{"compound": "Co8 Ga1 Hf3", "space_group": "#160", "method": "r²SCAN", "relative volume change on filling with nitrogen [%]": 4.6, "average binding energy per N atom in the voids [eV]": 0.52, "nitrogen uptake in atoms per formula unit": 1, "energy above competing phases after full N insertion [meV per atom]": 243, "abs(ΔV)/number of N atoms inserted [Å^3]": 7.32}
{"compound": "Fe1 Pt2", "space_group": "#139", "method": "r²SCAN", "relative volume change on filling with nitrogen [%]": 37.1, "average binding energy per N atom in the voids [eV]": -1.03, "energy above competing phases after full N insertion [meV per atom]": 422, "abs(ΔV)/number of N atoms inserted [Å^3]": 8}